First-principles data

ordered SiSe0.75S0.25 (C2, #5) by HSE06 hybrid DFT (remark: doubtful: it includes the strain energy of another functional's geometry) => energy of mixing from SiS and SiSe in the C2/m structure 0.211 meV/atom
ordered SiSe0.25S0.75 (C2, #5) by r2SCAN+rVV10 => energy of mixing from SiS and SiSe in the C2/m structure 0.879 meV/atom
Si2SeS (C2) by rVV10 => energy of mixing from SiS and SiSe in the C2/m structure 0.595 meV/atom